{"compound": "aqueous conversion of [Ge(C2H4NO2)(OH)3] (trigonal bipyramidal, singlet, ligand bound by 1 O on N and 1 carbonyl O, protonated at amide N) to [Ge(C2H4NO2)(OH)3(H2O)] (octahedral, singlet, ligand bound by 1 O on N and 1 carbonyl O, protonated at amide N)", "system": "balanced by liquid water; ligand, in any protonation state: acetohydroxamate", "method": "ωB97M-V/SMD//B3LYP-D4 with no outer waters", "remark": "not checked against measurements", "standard Gibbs energy change (ΔG°, 25 °C) [kJ mol⁻¹]": 23.1}
{"compound": "Zr(NMe2)4 adsorbed on bare rutile TiO2(110)", "system": "molecularly adsorbed at 0.87 per nm²", "method": "r²SCAN+rVV10", "remark": "partly dissociated, with a bond stretched by over 18%; the gap nearly closes, so it's sensitive to the cell and method; at best metastable, as a reacted form is lower in r2SCAN+rVV10", "shortest Zr-O bond length between adsorbate and surface [Å]": 2.20, "shortest N-Ti bond length between adsorbate and surface [Å]": 2.09, "largest change in d(Zr–N) from the free to the adsorbed molecule [Å]": 0.398, "largest change in d(C–N) from the free to the adsorbed molecule [Å]": 0.037, "largest change in d(C–H) from the free to the adsorbed molecule [Å]": -0.022}